r²SCAN run on In2GaAlP4 (P-4m2) finished: volume = 22.9 Å³/atom
vdW-DF run on NbTiCN (R3m, #160) finished: volume = 10.9 Å³/atom
GGA-PBEsol run on CoAgO2 (P4/mmm, #123) (remark: not the ground state) finished: density of states within about 0.2 eV of the Fermi level = 1.013 states/eV per atom, mean Fermi velocity = 2.199 10⁵ m/s, spin polarisation near the Fermi level = -68.13 %, largest spin moment on one atom = 2.562 μB
MACE-MPA-0 (machine-learned potential) run on ordered Ta0.75Nb0.25Ru (I4/mmm, #139), +2.4% strain applied along the [001] axis finished: volume = 16.3 Å³/atom